DFT results

| crystal | symmetry | functional | DD-r2SCANH minimum direct gap minus fundamental gap [eV] |
|---|---|---|---|
| orthorhombic KBiP2O7 | Cmcm | DD-r2SCANH with spin-orbit coupling | 0.25 |
| orthorhombic RaCuScSe3 | Cmcm | DD-r2SCANH with spin-orbit coupling | 0.25 |
| Fr2TaOF5 | I4mm | DD-r2SCANH with spin-orbit coupling | 0.02 |
| tetragonal Li2PbSiS4 | I-42m | DD-r2SCANH with spin-orbit coupling | 0.07 |
| ThClF3 | C2/m | DD-r2SCANH with spin-orbit coupling | 0.03 |
| rhombohedral TlBa2SbO6 | R-3 | DD-r2SCANH with spin-orbit coupling | 0.00 |
| rhombohedral CsK2As7 | R3 | DD-r2SCANH with spin-orbit coupling | 0.13 |
| rhombohedral ordered CdTe0.5Se0.5 | R3m | DD-r2SCANH with spin-orbit coupling | 0.00 |